1. Zr3TaSi4 (Pm): PBEsol compression modulus 166 GPa
2. SrTe2 (I4/mcm): r2SCAN compression modulus 35 GPa
3. Ca2Zn2S3Se (Pm): PBEsol compression modulus 53 GPa
4. P2Se3 (P-3m1): rev-vdW-DF2 compression modulus 42 GPa
5. VAlC2 (P3m1): PBEsol compression modulus 187 GPa
6. half-Heusler TiIrAs (F-43m): PBEsol compression modulus 187 GPa
7. Pt2CuZn5 (I4/mmm): PBEsol compression modulus 160 GPa
8. MgY2Ag (Fm-3m): PBEsol compression modulus 57 GPa
9. CoPb2 (I4/mcm): r2SCAN compression modulus 84 GPa
10. HgSnAs2 (I-42d): PBEsol compression modulus 55 GPa
11. In3NPSb (P3m1): PBEsol compression modulus 62 GPa
12. ZrNiCuAl (P-3m1): EAM (force field) compression modulus 106 GPa
13. ordered Mg0.2Zn0.8Te (I-4m2): PBEsol compression modulus 47 GPa
14. TiTa2Ru5Al2 (P4/mmm): MACE-MPA-0 (machine-learned potential) compression modulus 223 GPa
15. Hf2PtNiGe2 (R3m): PBEsol compression modulus 159 GPa
16. BaBi (P-6m2): PBEsol compression modulus 28 GPa
17. ordered Cd0.2Zn0.8Te (P3m1): bond-order (force field) compression modulus 51 GPa
18. ZnInAlS4 (I-4): PBEsol compression modulus 42 GPa
19. InAlNSb (P3m1): PET-OMat-S (machine-learned potential) compression modulus 65 GPa
20. YIn2GaN4 (P-42m): PBEsol compression modulus 138 GPa
21. Zr2ZnN (Cmcm): PET-OMat-S (machine-learned potential) compression modulus 128 GPa
22. InB4P4Sb (I-4): r2SCAN compression modulus 126 GPa
23. Hf2Ni2Sn (Cmmm): PBEsol compression modulus 134 GPa
24. NbRhSb (F-43m): PBEsol compression modulus 172 GPa
25. KCdP (P4/nmm): PET-OMat-S+D3(BJ) (machine-learned potential) compression modulus 35 GPa
26. Y3RhZn2 (P4/mmm): HSE06 compression modulus 73 GPa
27. Be2Hg2Se3Te (R3m): PET-MAD-S 1.6 (machine-learned potential) compression modulus 52 GPa
28. ZnCN2 (R-3m): LDA compression modulus 128 GPa
29. Au2AgSn (P4/mmm): MACE-MPA-0 (machine-learned potential) compression modulus 83 GPa
30. Ge3C (P-4m2): PBEsol compression modulus 102 GPa
31. Ir3Ga2Al (P4/mmm): HSE06 compression modulus 252 GPa
32. A15 Mo3Sn (Pm-3n): PBEsol compression modulus 235 GPa